Calculated properties

According to r²SCAN+rVV10, the band of the skeletal bend at N bonded to two C and Ge (mixed with the skeletal bend at Ge bonded to three Ge and N; the higher in wavenumber of 2 such; one mode per cell) at the reacting site after the step Ge-H* + Hf(NEtMe)4 → Ge-NEtMe* + HfH(NEtMe)3 on H-terminated Ge(100)-(2×1) (one H per dimer atom) (1.3 nm² per periodic cell) (remark: not checked against measurements; the product may have lower forms) has an infrared intensity (per cell, field normal to the surface) of 0.3 km/mol.